When an F atom (bonded to Ti of the surface) of reacted F2 (split into 2 × F (on Ti)) on chlorinated rutile TiO2(110), with 2.6 terminal Cl and 2.6 bridging Cl per nm² (θ = 0.87 nm⁻²) is calculated with PBEsol ΔSCF on r2SCAN+rVV10 geometries (remark: its lab check passed, but had no case like this; other products may be lower), the binding energy E_b of the fluorine 1s level with respect to the vacuum level of the surface without adsorbates (calibrated to one measured line) is 690.32 eV.
We ran HSE06 ΔSCF on r2SCAN+rVV10 geometries on a surface F atom (bonded to Al, and to Hf of the adsorbate; 0.1 Å below the adsorbate-free surface's top heavy atom; F-Al 1.73 Å, F-adsorbate Hf 2.19 Å) beside reacted HfCl4 (split into Cl3Hf (on F) and Cl (on Al)) on fluorinated α-Al₂O₃(1-102) bearing 8.2 terminal F and 8.2 bridging F per nm² (θ = 0.82 nm⁻²) (remark: its lab check passed, but had no case like this; the surface is metastable, as it has a lower form; other products may be lower) and found that its binding energy E_b of the fluorine 1s level with respect to the vacuum level of the surface without adsorbates (calibrated to one measured line) is 695.27 eV.
When an F atom (bonded to 2 Hf of the surface) of reacted WF6 (split into F5H2NW (with NH2 from the slab, on Hf and O) and F (on Hf)) on aminated monoclinic HfO2(001), with 3.8 bridging NH2 and 3.8 bridging OH per nm² (coverage 0.95 per nm²) is calculated with HSE06 ΔSCF on r2SCAN+rVV10 geometries (remark: its lab check passed, but had no case like this; the surface is metastable, as it has a lower form; other products may be lower), the binding energy E_b of the fluorine 1s level with respect to the vacuum level of the surface without adsorbates (calibrated to one measured line) is 689.20 eV.
When an F atom (bonded to C; one of 6 alike) of intact adsorbed hexafluoroacetylacetone (enol) on clean InP(110) surface (θ = 0.68 nm⁻²) is calculated with HSE06 ΔSCF on r2SCAN+rVV10 geometries (remark: its lab check passed, but had no case like this), the binding energy E_b of the fluorine 1s level with respect to the vacuum level of the surface without adsorbates (calibrated to one measured line) is 692.60 eV.
When an F atom (bonded to N; one of 3 alike) of intact adsorbed NF3 on Co(0001) (clean surface) (θ = 1.19 nm⁻²) is calculated with RPBE ΔSCF on r2SCAN+rVV10 geometries (remark: its lab check passed, but had no case like this; at best metastable, as a reacted form is lower), the binding energy of the F 1s photoemission line (zero at the Fermi level, calibrated using one measured line) is 685.75 eV.
When an F atom (bonded to 2 Al of the surface) of reacted F2 (split into 2 × F (on Al)) on clean AlN(10-10) surface (θ = 1.08 nm⁻²) is calculated with r2SCAN ΔSCF on r2SCAN+rVV10 geometries (remark: its lab check passed, but had no case like this; other products may be lower), the binding energy E_b of the fluorine 1s level with respect to the vacuum level of the surface without adsorbates (calibrated to one measured line) is 691.71 eV.
We ran r2SCAN ΔSCF on r2SCAN+rVV10 geometries on an F atom (in ClF, which has no bond to the surface; bonded to Cl) of reacted ClF3 (split into ClF (with no bond to the surface), CH3F (with CH3 from the slab, with no bond to the surface) and F (on Si)) on Si(111), with one CH3 on each top Si atom (coverage 0.87 per nm²) (remark: other products may be lower; less sure, as electrons probably drifted into a level that the hole pulls down; a charge-transfer final state, so the main line may lie higher) and found that its binding energy E_b of the fluorine 1s level with respect to the vacuum level of the surface without adsorbates (calibrated to one measured line) is 688.84 eV.
We ran r2SCAN ΔSCF on r2SCAN+rVV10 geometries on an F atom (bonded to C; accepting an H bond from O; one of 3 alike) of intact adsorbed hexafluorobutadiene on hydroxylated (-111) surface of monoclinic ZrO₂ with 4.5 bridging OH groups per nm² (θ = 0.75 nm⁻²) (remark: its lab check passed, but had no case like this; less sure, as electrons probably drifted into a level that the hole pulls down) and found that its binding energy E_b of the fluorine 1s level with respect to the vacuum level of the surface without adsorbates (calibrated to one measured line) is 691.47 eV.
We ran r2SCAN ΔSCF on r2SCAN+rVV10 geometries on an F atom (in F4W; bonded to W; one of 2 alike) of the adsorbed product of the step O-H* + O-WF5* → (O)2WF4* + HF (earlier: WF6 binds at O-H and loses F as HF) on α-cristobalite SiO2(101) with 4.9 single silanols per nm² (coverage 0.61 per nm²) (remark: its lab check passed, but had no case like this; the product may have lower forms; less sure, as electrons probably drifted into a level that the hole pulls down) and found that its binding energy E_b of the fluorine 1s level with respect to the vacuum level of the surface without adsorbates (calibrated to one measured line) is 691.43 eV.
When an F atom (in F3Si; bonded to Si) of reacted SiF4 (split into F3Si (on Ta) and F (on Ta)) on bare Ta(110) (coverage 0.81 per nm²) is calculated with r2SCAN ΔSCF on r2SCAN+rVV10 geometries (remark: its lab check passed, but had no case like this; other products may be lower), the binding energy of the F 1s photoemission line (zero at the Fermi level, calibrated using one measured line) is 685.92 eV.
When an F atom (in ClF, which has no bond to the surface; bonded to Cl) of reacted ClF3 (split into ClF2 (on La) and F (on La)) on hydroxylated hexagonal La2O3(0001), with 10.0 OH per nm² (coverage 0.83 per nm²) is calculated with HSE06 ΔSCF on r2SCAN+rVV10 geometries (remark: its lab check passed, but had no case like this; one of several forms of this termination; the surface is metastable, as it has a lower form; other products may be lower; a little less sure, as it converged slowly), the binding energy E_b of the fluorine 1s level with respect to the vacuum level of the surface without adsorbates (calibrated to one measured line) is 688.62 eV.
When an added F atom (bonded to 1 Zr at 2.12 Å and 1 Hf at 2.12 Å with an angle of 122°; 0.4 Å into the orthorhombic Hf0.5Zr0.5O2 from the interface) at an O vacancy with added F (charge +1; 0.4 Å into the orthorhombic Hf0.5Zr0.5O2 from the interface) in a stack of (100)-oriented orthorhombic Hf₀.₅Zr₀.₅O₂ on amorphous SiO₂ is calculated with PBEsol ΔSCF on HSE06 geometries (remark: atoms' shifts narrowly missed their lab check; one small model of the interface; the alloy is an ordered stand-in), the core-level F 1s binding energy (from the valence band maximum of orthorhombic Hf0.5Zr0.5O2, calibrated to one measured line) is 683.37 eV.
We ran r2SCAN ΔSCF on r2SCAN+rVV10 geometries on an F atom (in F5W; bonded to W, and to Zn of the surface) of the adsorbed product of the step WF6 → WF5* + F* on bare w-ZnO(10-10) (θ = 0.75 nm⁻²) (remark: its lab check passed, but had no case like this; the product may have lower forms; less sure, as electrons probably drifted into a level that the hole pulls down) and found that its binding energy E_b of the fluorine 1s level with respect to the vacuum level of the surface without adsorbates (calibrated to one measured line) is 691.19 eV.
We ran RPBE ΔSCF on r2SCAN+rVV10 geometries on an F atom (bonded to Si of the surface) of reacted TaF5 (split into F4Ta (on Si) and F (on Si)) on NiSi(010) (clean surface, Pnma indexing, b = shortest axis) (θ = 0.89 nm⁻²) (remark: its lab check passed, but had no case like this; the thin slab distorts; the surface is metastable, as it has a lower form; other products may be lower) and found that its binding energy of the F 1s photoemission line (zero at the Fermi level, calibrated using one measured line) is 685.05 eV.
We ran RPBE ΔSCF on r2SCAN+rVV10 geometries on an F atom (bonded to Ta of the surface) of reacted CF (split into C (on N and Ta) and F (on Ta)) on clean (100) facet of the cubic polymorph of TaN (distorted structure) (θ = 0.65 nm⁻²) (remark: its lab check passed, but had no case like this; the thin slab distorts; the surface is metastable, as it has a lower form; the slab is probably too thin, so it may be 0.4 eV off; other products may be lower) and found that its binding energy of the F 1s photoemission line (zero at the Fermi level, calibrated using one measured line) is 684.26 eV.